gas-phase ligand exchange between GeCl4 and AlI3 to form GeCl3I and AlClI2
functional: ωB97M-V//ωB97X-D3(BJ)
remark: not checked against measurements
ΔH_rxn at 298 K: -18.4 kJ/mol
reaction free energy ΔG at 100 °C and 1 bar: -27.0 kJ/mol
reaction free energy ΔG at 200 °C and 1 bar: -29.3 kJ/mol
reaction free energy ΔG at 300 °C and 1 bar: -31.6 kJ/mol
reaction free energy ΔG at 400 °C and 1 bar: -34.0 kJ/mol

Al2O3 (amorphous, 7.2 surface OH per nm²), N atom (bonded to H and 2 C, and to Al of the surface) of intact adsorbed HNEt2, areal coverage of 0.90 per square nanometer
functional: PBEsol ΔSCF on r2SCAN+rVV10 geometries
remark: one small patch, and a learned potential made the glass; the surface is metastable, as it has a lower form
N 1s BE (vs. E_vac of the adsorbate-free surface, one-point calibration to experiment): 405.67 eV

Zr [P6_3/mmc, hexagonal], Mo diffusion by exchange with a vacancy, substitutional on the Zr site, paired with V_Zr
functional: optB86b-vdW on r2SCAN geometries
remark: not checked against measurements
solute–vacancy binding energy (positive = attractive): 0.19 eV

low-density a-InGaZnO4 (ρ = 4.75 g/cm³), Zn atom (bonded to 4 O at 1.88 to 2.08 Å), melt-quench model no. 7, without defects
functional: r2SCAN with semicore states
remark: such values missed their lab check; a learned potential made the glass
zinc-67 quadrupolar coupling C_Q: -26.2 MHz

a-InGaZnO (In:Ga:Zn = 3:1:1), O atom (bonded to 2 In and 2 Zn; 3.72 Å from the defect) at an O vacancy holding two H (charge +2; as one H on metal and a hydroxyl; the missing O was bonded to 2 In and 2 Zn; nearest metals In at 2.0 Å, Zn at 2.2 Å, In at 2.4 Å, Zn at 2.7 Å and Zn at 3.1 Å)
functional: r²SCAN
remark: such values missed their lab check; a learned potential made the glass; the sign means little, as η is near 1
nuclear quadrupole coupling constant C_Q of ¹⁷O: 2.62 MHz
η (EFG): 0.99

rutile TiO2, pseudomorphic (111) layer on WO2, C2/c symmetry
functional: GGA-PBEsol
remark: not checked against measurements
softest optical mode frequency at Γ (24 atoms per cell, LO-TO splitting not included): 61 cm-1
highest long-wavelength optical phonon frequency (24-atom cell, no longitudinal-transverse splitting): 780 cm-1

one tungsten atom incorporated on the titanium sublattice of C54-type TiSi2 at 1.0 Å below the silicon-terminated (111) face, indexed with a < b < c
functional: rev-vdW-DF2
remark: the clean surface is partly reconstructed
W z-coordinate relative to the top atoms of the clean slab (positive towards vacuum): -1.10 angstrom
off-center displacement of W: 0.13 angstrom
W–Si NN distance: 2.48 angstrom
q_Bader(W): 0.01 e
maximal displacement magnitude among host atoms: 0.11 angstrom

Ta impurity in the Σ = 7 (0001) twist grain boundary of hcp ruthenium, solute in place of Ru, solute density per area 2.26 nm⁻²
functional: LAK + Landauer transport
remark: the same calculation in r2SCAN missed its lab check on pure metals' clean boundaries; the solute changed the boundary's structure; may not be converged
solute-induced increase in specific grain boundary resistance: 0.086 fΩ m²
Sharvin-corrected specific resistance: 0.719 fΩ m²
average electron reflection coefficient: 54.9 %
area-normalized Landauer conductance: 0.7639 ×10¹⁵ S/m²

gas-phase dissociative electron attachment e⁻ + W(NtBu)2 → W(NtBu)⁻ + NtBu
functional: ωB97M-V//ωB97X-D3(BJ)
remark: not checked against measurements; spin-contaminated
thermochemical threshold Eth(0 K): 4.62 eV

MoSi2 [I4/mmm, tetragonal], Ru_i diffusion
functional: PBEsol on r2SCAN geometries
remark: not checked against measurements
migration energy in the (001) plane: 2.18 eV
Em (3D): 2.68 eV

zinc-blende-type Al0.83Sc0.17N alloyed with Gd at a cation fraction of 16.7%, relaxed lattice parameters and positions (zero stress), one Al32Sc8Gd8N48 SQS, no configurational averaging
functional: r2SCAN+rVV10
mean net Bader charge of Al: 2.48 e
mean net Bader charge of Sc: 1.85 e
mean net Bader charge of Gd: 1.83 e
mean net Bader charge of N: -2.27 e

H_i at the Si3N4/Al0.25Ga0.75N interface for both polarities of Al0.25Ga0.75N, 1.4 Å into the amorphous Si3N4 from interface 1, the metal face, (0001), of Al0.25Ga0.75N against Si3N4, bonded to 1 N at charge +1, bonded to 1 Si at charge -1
functional: HSE
remark: one site in one model; a metastable level; the defect moves or rebonds away from this site; the H stays a proton, with its electrons on the stack's own atoms; this method missed its lab check; includes rebonding
1D configuration coordinate offset ΔQ, charge states 0/-1: 7.7 amu^½ Å

CoPdP [P4/nmm], r2SCAN structure
functional: HSE
Sharvin conductance per unit area through the (001) plane: 0.216 ×10¹⁵ S/m²
Sharvin conductance per unit area through the (100) plane: 0.213 ×10¹⁵ S/m²
Sharvin conductance per unit area through the (110) plane: 0.195 ×10¹⁵ S/m²
Sharvin conductance per unit area through the (101) plane: 0.217 ×10¹⁵ S/m²
Sharvin conductance per unit area through the (111) plane: 0.200 ×10¹⁵ S/m²

amorphous Si3N4 with surface densities of 4.3 NH2 and 4.3 NH per nm², reaction N-H* + HfCpCl3 → N-Hf(C5H5)Cl2* + HCl (HfCpCl3 = trichloro(cyclopentadienyl)hafnium) at a full inhibitor layer of acetic acid (bound by AcOH + NH2* → C2H3O2* + NH3; 4.3 per nm²), less one molecule per cell,, A = 1.16 nm², P = 10 Pa
functional: transition-state theory on rev-vdW-DF2//r2SCAN+rVV10
remark: not checked against measurements; its edge-sharing tetrahedra may be unusually reactive; one patch of a glass that a learned potential made; the slab has a lower form; with estimated vibrations
Arrhenius Ea of the reaction from the adsorbed state at 250 °C: 1.58 eV
log k (base 10, k in s⁻¹) for the surface reaction from the adsorbed state at 250 °C: -2.1
log10 of the reactive sticking coefficient at 250 °C: -12.4

a-In-Zn-O (cation ratio In:Zn = 5:1), In atom (bonded to 5 O; 3.03 Å from the defect) at an O vacancy holding two H (charge +2; as one H on metal and a hydroxyl; the missing O was bonded to 4 In and 1 Zn; nearest metals Zn at 2.0 Å, In at 2.3 Å, In at 2.6 Å, In at 2.7 Å and In at 2.8 Å)
functional: LAK on r2SCAN geometries
remark: such values missed their lab check, which had only other elements; a learned potential made the glass
¹¹⁵In NMR quadrupolar coupling parameter C_Q: 325 MHz

amorphous SiO2 with 4.1 OH per nm², reaction O-H* + Ru(EtCp)2 → O-Ru(EtCp)* + EtCpH (Ru(EtCp)2 = bis(ethylcyclopentadienyl)ruthenium) at a full inhibitor layer of dichlorodimethylsilane (bound by SiMe2Cl2 + H* → SiC2H6Cl* + HCl; 2.8 per nm²), less one molecule per cell,, 1.45 nm² cell, gas at 10 Pa
functional: transition-state theory on HSE06-D3(BJ)//r2SCAN+rVV10
remark: not checked against measurements; one patch of a glass that a learned potential made; the slab has a lower form; with estimated vibrations
Arrhenius Ea of the reaction from the adsorbed state at 250 °C: 2.80 eV
log k (base 10, k in s⁻¹) for the surface reaction from the adsorbed state at 250 °C: -15.9
log10 of the backward rate constant (s⁻¹) at 250 °C: 7.1
Arrhenius activation energy for desorption of the gaseous product at 250 °C: 0.50 eV
log10 k_des (k_des in s⁻¹) for the gaseous product at 250 °C: 12.9
log10 of the reactive sticking coefficient at 250 °C: -26.2

gas-phase reaction CoCp(CO)2 + SiCl(OSiH3)3 → CoCl(CO)2 + Si(OSiH3)3(cyclo[CHCHCHCHCH]), second reactant: a molecular model of a chloride; surface modeled: silica
functional: r2SCAN-D4//ωB97X-D3(BJ)
remark: not checked against measurements
ΔH_rxn at 298 K: 158.5 kJ/mol

lone Sn adatom on a suspended 1T-PtSe2 sheet, one layer thick, with a single Pt vacancy
functional: rev-vdW-DF2 on r2SCAN+rVV10 geometries
remark: the same calculation in r2SCAN+rVV10 missed its lab check; may not be converged; the atom pulls one of the sheet's from its place
ETS (through-sheet penetration, free atom = 0): -2.54 eV
ΔETS for passing through the sheet (ref. adatom on pristine sheet): -0.84 eV

gas-phase dissociative ionization e⁻ + HfEt(NMe2)2 → Hf(NMe2)2⁺ + C2H5 + 2 e⁻
functional: r2SCAN-D4//ωB97X-D3(BJ)
remark: not checked against measurements
thermochemical threshold Eth(0 K): 8.35 eV

wurtzite GaN [P6_3mc, hexagonal], Sb incorporated on the N sublattice, total magnetic moment 1 μB for q = +3 and 2 μB for q = +2
functional: r2SCAN + one-dimensional multiphonon theory with HSE06 coupling
remark: the spin is unsure; a lower electronic state was found; one charge would lose its carrier to a band; from an extrapolated curve; other routes probably dominate; such values missed their lab check badly, and real capture can be far faster
direct multiphonon-emission cross section for conduction-band electron capture at room temperature, q = +3: 1.5e-16 cm²

amorphous In-Ga oxide (In:Ga = 1:1), In atom (bonded to 5 O; 3.10 Å from the defect) at an O vacancy holding one H (charge -1; as H on metal; the missing O was bonded to 1 In and 2 Ga; nearest metals Ga at 1.9 Å, Ga at 2.1 Å, In at 2.2 Å, In at 3.5 Å and Ga at 3.7 Å)
functional: HSE06 on r2SCAN geometries
remark: such values missed their lab check, which had only other elements; a learned potential made the glass; metals trap two of the electrons, and in HSE06 such forms are almost never as stable as charge +1
¹¹⁵In NMR quadrupolar coupling parameter C_Q: 333 MHz

a-InGaZnO (In:Ga:Zn = 2:1:2), Zn atom (bonded to 4 O; 2.77 Å from the defect) at interstitial H (charge -1; as a hydroxyl; nearest metals Zn at 2.3 Å, Ga at 2.5 Å, Ga at 2.5 Å, Zn at 2.6 Å and Zn at 2.8 Å)
functional: LAK on r2SCAN geometries
remark: such values missed their lab check; a learned potential made the glass; metals trap two of the electrons, and in HSE06 such forms are almost never as stable as charge +1
zinc-67 quadrupolar coupling C_Q: 30.2 MHz

LiLaBi2 [P4/nmm], r2SCAN structure
functional: GGA-PBEsol
remark: without dispersion, so weakly bound layers or chains may lie too far apart
average Fermi velocity: 8.49 ×10⁵ m/s

diamond (C), Mo interstitial defect
functional: r²SCAN
nearest-neighbor Mo-C distance (charge state +1): 1.83 angstrom
nearest-neighbor Mo-C distance (charge state 0): 1.75 angstrom
nearest-neighbor Mo-C distance (charge state -1): 1.75 angstrom

HfO2(001) (monoclinic, clean surface), ordered monolayer of the alcohol C8H18O (R-OH → RO* + H*, R = octyl, H* on a surface anion)
functional: optB88-vdW on rev-vdW-DF2 geometries
remark: not checked against measurements; a small difference, which magnifies errors
incremental reaction energy per added molecule (2.53 → 3.79 nm⁻², negative if exothermic): -2.9 eV

Na and Ga co-doped wurtzite ZnO (16.7% and 16.7% of cation sites, respectively), relaxed lattice parameters and positions (zero stress), one Zn32Na8Ga8O48 SQS, no configurational averaging
functional: LDA
remark: not checked against measurements
cell length a: 3.237 angstrom
c-axis lattice constant: 5.181 angstrom

a-Ga-Zn-O (cation ratio Ga:Zn = 1:5), O atom (bonded to 1 Ga and 2 Zn; 3.81 Å from the defect) at interstitial H (charge +1; as a hydroxyl; nearest metals Zn at 2.4 Å, Zn at 2.4 Å, Zn at 2.6 Å, Zn at 2.8 Å and Zn at 2.8 Å)
functional: r²SCAN
remark: not checked against measurements; a learned potential made the glass; includes a lasting rearrangement of the glass; without the cell's charged background, about 0.2 eV higher per unit of positive charge; with the core hole its sign may differ
O 1s binding energy shift in the initial-state approximation, relative to the O mean in the pristine film: 0.00 eV
initial-state ΔBE(O 1s) vs. the same atom without the defect: 0.04 eV

reaction 3/2 MoSi2(s) + MoOCl4(g) → 1/2 Mo5Si3(s) + 1/2 SiO2(s) + SiCl4(g)
functional: r2SCAN+rVV10//rev-vdW-DF2
remark: this method missed its lab check, putting depositions too far uphill
electronic energy of reaction: -3.98 eV
free energy change of the reaction at 200 °C, 1 bar of each gas: -3.83 eV
free energy change of the reaction at 300 °C, 1 bar of each gas: -3.80 eV
free energy change of the reaction at 400 °C, 1 bar of each gas: -3.78 eV

the gas-phase dissociation Al(iPr)2 → Al(iPr) + iPr
functional: PBE0-D3(BJ)//ωB97X-D3(BJ)
remark: not checked against measurements
0 K bond dissociation energy: 1.50 eV

rutile TiO2 supercell (8 formula units) containing 1 oxygen vacancy and 2 Al substituting for Ti, lowest arrangement found, (110) film strained 50% of the way to the lattice of IrO2, space group Cm, the ideal rutile cell's axes a ≤ b, single domain at 0 K and fixed strain
functional: GGA-PBEsol
remark: the same calculation in r2SCAN+rVV10 missed its lab check; the cell is polar, so this may be a frozen ferroelectric's response; undoped rutile TiO2 comes out much too soft
average static dielectric constant: 49.4
out-of-plane static dielectric constant: 31.0
εs along a: 32.3
εb(0): 32.3
c-axis static dielectric constant: 83.6

gas-phase dissociative electron attachment e⁻ + SiHMe(OEt)2 → SiH(OEt)2⁻ + CH3
functional: B2GP-PLYP-D3(BJ)//ωB97X-D3(BJ)
remark: not checked against measurements
thermochemical threshold Eth(0 K): 2.76 eV

perovskite-type SrHfO3, (001) film coherently strained by -1% in plane, P21/m, pseudocubic frame with a ≤ b, monodomain at 0 K and fixed strain
functional: GGA-PBEsol
remark: not checked against measurements
relative permittivity normal to the film between −1 and +1 MV/cm: 31.4
P(1 MV/cm) − P(0) along the film normal: 2.69 μC/cm2
capacitive energy density at 1 MV/cm (E ⊥ film plane): 1.35 J/cm³